A Ga atom (bonded to 4 O; 3.29 Å from the defect) at an O vacancy holding two H (charge +2; as one H on metal and a hydroxyl; the missing O was bonded to 2 Ga and 1 Zn; nearest metals Ga at 1.7 Å, Zn at 2.0 Å, Ga at 2.5 Å, Zn at 2.9 Å and Ga at 3.1 Å) in Ga-Zn-O in the amorphous phase (Ga:Zn at. ratio 2:1) was studied in LAK on r²SCAN geometries (remark: such values missed their lab check; a learned potential made the glass; includes a lasting rearrangement of the glass), where its ⁷¹Ga C_Q equals -16.1 MHz.